Simulation summary

## alpha-Al2O3 [R-3c], Ag on Al's site, charge -1, spin 1/2, about C1 symmetry, nucleus: O with 3 Al at 1.81 to 1.95 Å and 1 Ag at 2.02 Å, 2.02 Å from the atom with the most spin
DD-PBE0 on HSE06 geometries results
isotropic ¹⁷O hyperfine constant A_iso: -58.8 MHz
anisotropic ¹⁷O hyperfine coupling constant b (A∥ = a + 2b): -26.0 MHz
spin density integrated over the atom's Voronoi cell: 0.143 electrons

## bare Ge(100), with buckled dimers (p(2×2)), surface Ge atom (bonded to 3 Ge, and to Zr of the adsorbate; 0.2 Å below the adsorbate-free surface's top heavy atom; one of 2 alike) beside intact adsorbed Zr(NMe2)4, coverage 0.78 per nm²
PBEsol ΔSCF on r2SCAN+rVV10 geometries results
remark: its lab check passed, but had no case like this; a 3p hole stands in for the 3d one
Ge 3d5/2 binding energy (referenced to the vacuum level of the adsorbate-free surface, calibrated to one measured line): 33.34 eV
ΔEB(Ge 3d5/2) relative to the substrate line: -0.48 eV

## HfO4Zr [Pc, monoclinic], W_Hf-Al_Zr complex, polar orthorhombic phase, Hf and Zr in alternate (001) planes, charge +2, spin 1/2, about C1 symmetry, nucleus: Zr with 7 O at 2.06 to 2.30 Å, 3.64 Å from the atom with the most spin
HSE06 results
remark: the isotropic part is numerically unsure by about 3 MHz; the isotropic part lacks core polarization
smallest-magnitude principal value of the ⁹¹Zr hyperfine tensor: 3.42 MHz
zirconium-91 principal hyperfine coupling (intermediate in magnitude): 4.01 MHz
⁹¹Zr hyperfine interaction tensor eigenvalue of greatest magnitude: 4.30 MHz

## the aqueous conversion of [Hf(C9H6NO)(OH)(H2O)5]²⁺ (square antiprismatic, singlet, ligand bound by 1 phenolic O and 1 ring N) to [Hf(C9H7NO)(OH)2(H2O)4]²⁺ (capped octahedral, singlet, ligand bound by 1 phenolic O, protonated at ring N), balanced by liquid water; ligand, in any protonation state: 8-hydroxyquinolinate
ωB97M-V/SMD//B3LYP-D4 with 12 explicit outer waters and a learned potential's vibrations results
remark: not checked against measurements; unsure by about 10 kJ/mol
standard Gibbs energy change at 25 °C: 22.0 kJ/mol

## wurtzite AlN [P63mc, hexagonal], Zr_Al center, charge 0, spin 1/2, about Cs symmetry, nucleus: Al with 4 N at 1.85 to 1.90 Å, 3.25 Å from the atom with the most spin, mean of 2 alike
r2SCAN on HSE06 geometries results
remark: the isotropic part lacks core polarization
a_iso(²⁷Al): 6.43 MHz
²⁷Al dipolar hyperfine coupling b (A∥ = a_iso + 2b): 0.78 MHz

## GaAlSb2 [P-4m2], Pb on Al's site, an ordered alloy
DD-RSH-CAM results
remark: this method missed its lab check
most positive stable charge state: 1 e
lowest stable charge state: 0.00 e

## a Ga vacancy near the interface of Al2O3 on In0.5Ga0.5As(110), 9.1 Å into the In0.5Ga0.5As from interface 2, the lower (110) face of In0.5Ga0.5As against Al2O3, at a site bonded to 4 As, Fermi level at the VBM of In0.5Ga0.5As, against α-Ga
HSE06 results
remark: one site in one model; a hybrid's energy for a metal is a doubtful reference; not checked against measurements
E_form(q = -1): 4.10 eV
E_form(q = -2): 4.34 eV
E_form(q = -3): 4.72 eV

## interstitial hydrogen in amorphous indium hafnium oxide (In:Hf = 5:1), 155-atom model no. 5, EF = E_CBM, chemical potential from ½H2
DD-PBE0 results
remark: a learned potential made the glass; not checked against measurements
formation energy at the most stable site in charge state +1: -0.70 eV
E_form at the most stable site (q = -1, hydride only for q = -1): 0.43 eV
defect formation energy at the lowest-energy site (q = -1, OH beside two trapped electrons): -0.05 eV

## substrate-free ZrO2 film 6 cation layers thick, cut parallel to the (101) plane of the tetragonal P42/nmc crystal, Miller-indexed on a 3.6 × 3.6 × 5.2 Å cell, no adsorbates, 1 Nb and 1 N on Zr and O sites respectively per 45 Å² cell in the first subsurface cation layer
one-shot HSE06 on r2SCAN+rVV10 orbitals and geometries results
remark: not checked against measurements
solution energy of Nb taking up monoclinic NbON and giving off monoclinic ZrO2: 0.413 eV per Nb

## amorphous SiO2 with fluorine, reconstructed, one impact of a neutral 25 eV Kr atom, θ = 0°, impact point 0.1 Å from the uppermost Si atom, impact parameter 0.89 Å to an F at +0.8 Å and 0.10 Å to an Si at −0.4 Å relative to the top, Ts = 0 K
r2SCAN results
remark: not checked against measurements; one trajectory, not a mean; a learned potential made the glass
reaction energy for initial slab + free projectile → relaxed slab + outgoing species at rest: 5.54 eV

## (111) CaF2 surface, reaction Ca* + F* + CH3OH(g) → Ca(OCH3)* + HF(g) at a top Ca atom (originally bonded to 7 F), 1.52 nm^2 surface supercell
HSE06-D3(BJ)//r2SCAN+rVV10 results
remark: not checked against measurements
reaction energy of the ligand's uptake: 0.70 eV

## heavily beryllium-doped InAlP2 (P-4m2) with 12.5% aluminum-site substitution (1.4×10²¹ cm⁻³), periodically doped ordered alloy, neutral impurities, r2SCAN cell parameters from before doping
r2SCAN results
remark: not checked against measurements
Δ(EV − EF) due to SOC for the undoped host with rigid bands at the same hole concentration p: 0.026 eV

## HfN [Fm-3m, cubic], free-standing 1.28 nm diameter [110] nanowire, 36-atom Hf18N18 repeat unit
RPBE on rescaled r2SCAN geometries results
remark: not checked against measurements
excess energy with respect to bulk at 0 K: 0.462 eV atom⁻¹
excess energy per unit nominal surface area at 0 K: 2.03 J m-2

## surface reaction CHCOH_ads → CCOH_ads + H_ads on single-crystal Ir(100)
harmonic transition-state theory on optB88-vdW//rev-vdW-DF2 results
remark: the same calculation in rev-vdW-DF2 missed its lab check on barriers
log10 of the forward rate constant in s⁻¹ at 200 °C: 2.2
log10 of the forward rate constant in s⁻¹ at 300 °C: 4.2
log10 of the forward rate constant in s⁻¹ at 400 °C: 5.6
log10 of the backward rate constant in site⁻¹ s⁻¹ at 300 °C and unit coverages: 6.6
log10 of the reactive uptake coefficient per gas-surface collision at T = 300 °C: 0.0

## amorphous indium gallium oxide with an atomic In:Ga ratio of 2:1, O atom (bonded to 3 In; to 3 In and 1 Ga without the defect; 1.91 Å from the defect) at an O vacancy holding one H (charge +1; as H on metal; the missing O was bonded to 2 In and 2 Ga; nearest metals In at 1.9 Å, Ga at 2.0 Å, In at 2.1 Å, Ga at 2.9 Å and Ga at 3.6 Å)
HSE06 on r2SCAN geometries results
remark: such values missed their lab check; a learned potential made the glass; includes a lasting rearrangement of the glass; the sign means little, as η is near 1
C_Q (e²qQ/h) of ¹⁷O: 4.59 MHz

## reaction Mo(PhMe)2(g) + chd(g) → Mo(s) + cyclo[CH2CH2CH2CH2CHCH](g) + 7/3 C6H6(g), chd: 1,3-cyclohexadiene
optB88-vdW//rev-vdW-DF2 results
remark: this method missed its lab check, putting depositions too far uphill
electronic energy change of the reaction, ΔE: -1.69 eV
reaction Gibbs energy at 200 °C with all gaseous species at partial pressures of 1 bar: -2.54 eV
reaction Gibbs energy at 300 °C with all gaseous species at partial pressures of 1 bar: -2.72 eV
reaction Gibbs energy at 400 °C with all gaseous species at partial pressures of 1 bar: -2.89 eV

## hydroxylated (001) surface of anatase TiO2, bearing 4.7 terminal OH groups per square nanometre, reaction OH* + EtOH → OEt* + H2O (surface group's replacement), periodic surface cell, 1.28 nm²
r2SCAN+rVV10 results
Ti-O bond length of the newly formed bond in the product: 1.82 angstrom

## α-GaN, H_i-P_N complex, overall spin moment 1 μB when the defect charge is 0, 0 μB when it is -1, metastable arrangement when it is 0
DD-r2SCAN results
remark: one charge is never the lowest (negative U); such values missed their lab check
spectral width of the emission at T = 0 K (e⁻ capture, initial q = 0): 0.55 eV
FWHM at 0 K of the luminescence from hole capture by a centre of charge -1: 0.37 eV

## CSi [F-43m, cubic], B on Si's site at the Si core of the 90° Shockley partial, Burgers vector 1/6⟨112⟩, line along ⟨110⟩, glide plane (111), core structure: glide set, with the double-period reconstruction, one defect per 12.3 Å of line
r2SCAN results
remark: not checked against measurements
(+1/0) transition level above the bulk valence band maximum for the defect at the dislocation core: 1.40 eV
(0/-1) transition level above the bulk valence band maximum for the defect at the dislocation core: 1.47 eV
(+1/0) transition level above the bulk valence band maximum for the defect in bulk material: 0.01 eV
(0/-1) transition level above the bulk valence band maximum for the defect in bulk material: 0.13 eV

## amorphous multicomponent oxide with In, Ga and Zn cations in a mole ratio of 3:2:1, Ga atom (bonded to 4 O at 1.82 to 1.89 Å) (the higher in coupling of 2 such), defect-free, melt-quenched sample 5
HSE06 on r2SCAN geometries results
remark: such values missed their lab check; a learned potential made the glass; the sign means little, as η is near 1
⁷¹Ga NMR quadrupolar coupling parameter C_Q: -11.3 MHz

## wurtzite-phase Al0.67Sc0.33N(0001) layer between two tungsten (110) contacts held at the same potential, 8 cation planes thick, ordered alloy with zigzag chains of the rarer cation, bcc W strained to fit the film, abrupt single-domain model, with 1/3 N added for each outermost cation at its top interface, polarized away from the top interface, planes counted from the interface that the polarization points away from
r2SCAN+rVV10 results
remark: not checked against measurements
out-of-plane polar cation–anion displacement in cation layer 7: 0.51 angstrom
out-of-plane polar cation–anion displacement in cation layer 8: 0.54 angstrom

## amorphous In-Ga-Zn oxide (In:Ga:Zn = 1:4:1), O atom (bonded to 2 Ga and 1 Zn; to 3 Ga and 1 Zn without the defect; 3.45 Å from the defect) at interstitial H (charge -1; as a hydroxyl; nearest metals Ga at 2.5 Å, Ga at 2.5 Å, Ga at 2.7 Å, Ga at 2.9 Å and Zn at 2.9 Å)
HSE06 on r2SCAN geometries results
remark: such values missed their lab check; a learned potential made the glass; metals trap two of the electrons, and in HSE06 such forms are almost never as stable as charge +1; includes a lasting rearrangement of the glass
C_Q (e²qQ/h) of ¹⁷O: 4.28 MHz

## otherwise clean InAs(110) surface, reaction H2(g) + CH3* → H* + CH4(g) (exchange with a surface group; the molecule's H atom bonds to the surface group's C atom, and the rest of the molecule stays on the surface) at a surface In atom, co-adsorbed H on an adjacent As, slab supercell with 1.57 nm² surface area per side
rev-vdW-DF2//r2SCAN+rVV10 results
remark: not checked against measurements
adsorption energy of the reactant before it reacts (negative values mean binding): -0.06 eV
reaction energy ΔE, separated reactants → separated products: -0.10 eV
pre-desorption reaction energy, from separated reactants to adsorbed products: -0.27 eV
energy of desorption of the gaseous product: 0.17 eV

## surface reaction N2O_ads → NO_ads + N_ads on Ru(0001) with 4.9 × 10¹⁴ cm⁻² of preadsorbed C2H5, cell cross-section 1.02 nm^2
optB88-vdW//rev-vdW-DF2 results
remark: not checked against measurements; the layer has a lower arrangement that the search missed; the search may have missed a lower arrangement of the layer
energy change of the surface reaction, each species adsorbed on its own: -2.21 eV